Q: What does PBE+D3(BJ) give for a Ge substitutional on Ga (next to 4 As) in InGaPAs (P3m1) (1 of 9 replaced) (remark: doubtful)?
A: The net spin magnetization integrated over the cell is 0.256 μ_B and the largest on-site spin moment is 0.027 μ_B.

Task: estimate the PBEsol result for a neutral Te vacancy (next to 3 Mo) in WMoSe2Te2 (P3m1) (24-atom cell) (remark: doubtful).
Answer: net spin magnetization integrated over the cell 0.109 μ_B and largest on-site spin moment 0.037 μ_B

Q: What does r2SCAN+D4 give for a neutral P-site vacancy in indium phosphide (32-atom supercell) (remark: doubtful)?
A: The net spin magnetization integrated over the cell is 0.333 μ_B and the largest on-site spin moment is 0.015 μ_B.

Task: estimate the PBEsol result for a neutral In-site vacancy in delafossite copper indium oxide (28-atom supercell).
Answer: net spin magnetization integrated over the cell 3.001 μ_B and largest on-site spin moment 0.260 μ_B

Task: estimate the PBE result for a Se substitutional on Br in ordered Cs0.25K0.75Br (Im-3m) (dopant: Se, 6.25%).
Answer: net spin magnetization integrated over the cell 1 μ_B and largest on-site spin moment 0.344 μ_B

Task: estimate the PBE+D3 result for a neutral As-site vacancy (site 4 of 6) in In2Al5PAs6 (P1) (28-atom supercell) (remark: doubtful).
Answer: net spin magnetization integrated over the cell 0.333 μ_B and largest on-site spin moment 0.025 μ_B

Q: What does r2SCAN+D3(BJ) give for a neutral Mg-site vacancy in MgCdSSe (P3m1) (36-atom supercell)?
A: The net spin magnetization integrated over the cell is 2 μ_B and the largest on-site spin moment is 0.253 μ_B.

Q: What does PBEsol give for a neutral Ga-site vacancy in gallium phosphide (32-atom supercell) (remark: doubtful: the moment doesn't fit the electron count, so bands are partly filled on this k-mesh)?
A: The net spin magnetization integrated over the cell is 1.739 μ_B and the largest on-site spin moment is 0.146 μ_B.

Task: estimate the HSE06+D3(BJ) result for a neutral P-site vacancy (site 4 of 4) in Al3P2As (P1) (24-atom supercell) (remark: doubtful).
Answer: net spin magnetization integrated over the cell 0.500 μ_B and largest on-site spin moment 0.058 μ_B

Task: estimate the LDA result for a P substitutional on O (next to 1 W) in alpha-tungsten(VI) oxide (P4/nmm) (-0.8% biaxial strain in the (001) plane, 1/24 doping) (remark: doubtful: the moment doesn't fit the electron count, so bands are partly filled on this k-mesh).
Answer: net spin magnetization integrated over the cell 1.222 μ_B and largest on-site spin moment 0.301 μ_B

Q: What does rSCAN give for a F substitutional on O (next to 1 Si and 2 Ti) in titanium orthosilicate (Cmmm) (dopant: F, 25%) (remark: doubtful)?
A: The net spin magnetization integrated over the cell is 0.400 μ_B and the largest on-site spin moment is 0.293 μ_B.

Task: estimate the HSEsol result for a Hg substitutional on In (site 3 of 4) in ordered InSe0.75S0.25 (P3m1) (1 of 16 replaced) (remark: doubtful).
Answer: net spin magnetization integrated over the cell 0.500 μ_B and largest on-site spin moment 0.039 μ_B

Q: What does revPBE+D3(BJ) give for the neutral F interstitial in MgZnSi2O6 (R3) (40-atom supercell)?
A: The net spin magnetization integrated over the cell is 1 μ_B and the largest on-site spin moment is 0.613 μ_B.

Task: estimate the PBEsol+D3(BJ) result for a neutral Li-site vacancy (site 2 of 2) in lithium orthothioborate (Pnma) (28-atom supercell) (remark: doubtful: the moment doesn't fit the electron count, so bands are partly filled on this k-mesh).
Answer: net spin magnetization integrated over the cell 0.842 μ_B and largest on-site spin moment 0.255 μ_B

Task: estimate the LDA result for a Hg substitutional on Al (site 2 of 2) in ordered Ga0.5Al0.5P (R3m) (1 of 8 replaced) (remark: doubtful: the moment doesn't fit the electron count, so bands are partly filled on this k-mesh).
Answer: net spin magnetization integrated over the cell 0.546 μ_B and largest on-site spin moment 0.050 μ_B

Task: estimate the PBEsol+D3(BJ) result for a Sb substitutional on Se (site 1 of 2) in LGSe (Pna21) (1 of 16 replaced).
Answer: net spin magnetization integrated over the cell 1 μ_B and largest on-site spin moment 0.626 μ_B

Task: estimate the r2SCAN+D3(BJ)-ATM result for a neutral Zn-site vacancy (site 2 of 4) in MgZn2S3 (Cm) (36-atom supercell).
Answer: net spin magnetization integrated over the cell 2 μ_B and largest on-site spin moment 0.299 μ_B

Task: estimate the r2SCAN+D3(BJ) result for a Br substitutional on Se in ordered GaSe0.25S0.75 (P3m1) (-2.4% biaxial strain in the (0001) plane, 1/4 doping).
Answer: net spin magnetization integrated over the cell 1 μ_B and largest on-site spin moment 0.064 μ_B

Task: estimate the SCAN result for a Ti substitutional on Al in GaAlAsSb (P3m1) (1 of 9 replaced) (remark: doubtful: the moment doesn't fit the electron count, so bands are partly filled on this k-mesh).
Answer: net spin magnetization integrated over the cell 0.750 μ_B and largest on-site spin moment 0.669 μ_B

Task: estimate the PBEsol result for a neutral N-site vacancy (site 7 of 8) in ordered Sn0.5Ge2.5N4 (Pm) (28-atom supercell) (remark: doubtful).
Answer: net spin magnetization integrated over the cell 0.333 μ_B and largest on-site spin moment 0.022 μ_B

Task: estimate the PBEsol result for a Cl substitutional on O (site 4 of 8) in NiS2O8 (R3) (1 of 24 replaced).
Answer: net spin magnetization integrated over the cell 1 μ_B and largest on-site spin moment 0.749 μ_B

Q: What does r2SCAN give for a Ba substitutional on K in KAlSiO4 (P31c) (dopant: Ba, 25%)?
A: The net spin magnetization integrated over the cell is 0.920 μ_B and the largest on-site spin moment is 0.061 μ_B.

Q: What does r2SCAN+rVV10 give for a P substitutional on O (2-fold site) in BaSr2MgGe2O8 (P-3m1) (1 of 16 replaced)?
A: The net spin magnetization integrated over the cell is 1 μ_B and the largest on-site spin moment is 0.305 μ_B.

Q: What does HSEsol give for a neutral As-site vacancy (next to 3 Ga and 1 In) in ordered In0.6Ga0.4As (Cm) (30-atom supercell) (remark: doubtful)?
A: The net spin magnetization integrated over the cell is 0.003 μ_B and the largest on-site spin moment is 0.001 μ_B.

Task: estimate the r2SCAN result for a neutral Sb-site vacancy in In2AlGaAs3Sb (Pm) (32-atom supercell) (remark: doubtful: the moment doesn't fit the electron count, so bands are partly filled on this k-mesh).
Answer: net spin magnetization integrated over the cell 0.833 μ_B and largest on-site spin moment 0.162 μ_B

Q: What does AM05 give for a neutral Si-site vacancy (site 1 of 2) in silica (P-1) (36-atom supercell)?
A: The net spin magnetization integrated over the cell is 4 μ_B.

Q: What does HSE06 give for Sr substituting for La (next to 4 F and 3 N) in La2Y2N3F3 (Pm) (25% Sr) (remark: doubtful)?
A: The net spin magnetization integrated over the cell is 0.500 μ_B and the largest on-site spin moment is 0.093 μ_B.

Q: What does r2SCAN give for neutral Ga on the As site in GaAlPAs (Pmm2) (32-atom supercell) (remark: doubtful)?
A: The net spin magnetization integrated over the cell is 0.222 μ_B and the largest on-site spin moment is 0.049 μ_B.

Q: What does MS2 give for a S substitutional on Br in LaSeBr (Pnma) (dopant: S, 25%)?
A: The net spin magnetization integrated over the cell is 1.001 μ_B and the largest on-site spin moment is 0.338 μ_B.

Task: estimate the r2SCAN+D3(BJ) result for Sn substituting for P in SbPO4 (P21/m) (1 in 4).
Answer: net spin magnetization integrated over the cell 1 μ_B and largest on-site spin moment 0.241 μ_B

Q: What does PBE give for In substituting for Cd in wurtzite CdTe (P63mc) (1 in 18) (remark: doubtful)?
A: The net spin magnetization integrated over the cell is 0.243 μ_B and the largest on-site spin moment is 0.048 μ_B.

Q: What does PBEsol give for a neutral F-site vacancy in lithium fluoride (54-atom supercell)?
A: The net spin magnetization integrated over the cell is 1 μ_B and the largest on-site spin moment is 0.017 μ_B.